| formula | space group | method | magnetic anisotropy field calculated with the r2SCAN functional [T] | hardness parameter κ calculated with r2SCAN | BH_max limit from the r2SCAN functional [kJ/m³] | magnetic polarization (J = μ_0M) from r2SCAN [T] |
|---|---|---|---|---|---|---|
| La2Fe2Co12Zn3 | R3m | r²SCAN | -0.3 | 0.00 | 0 | 1.09 |
| Mn$_{4}$SnSb$_{3}$ | P$\bar{6}$m2 | r²SCAN | 1.2 | 0.80 | 192 | 0.98 |
| PtNiFe2N | P4/mmm, no. 123 | r²SCAN | 7.9 | 1.70 | 375 | 1.37 |
| YCo$_{3}$Ni$_{2}$ | P6/mmm | r²SCAN | 9.9 | 2.45 | 135 | 0.82 |
| ScMnBi$_{2}$ | P$\bar{3}$m1 | r²SCAN | 11.6 | 3.55 | 42 | 0.46 |
| CrWCl$_{6}$ | P312 | r²SCAN | 18.7 | 5.20 | 24 | 0.34 |